{"compound": "Mg2CrMnF10", "space_group": "P21/c", "method": "PBE+U", "net magnetic moment [μB/atom]": 0.5}
{"compound": "CoNi3Cu8", "space_group": "Pm-3m", "system": "-3.6% biaxial strain in the (110) plane", "method": "DFT-PBE", "net magnetic moment [μB/atom]": 0.1}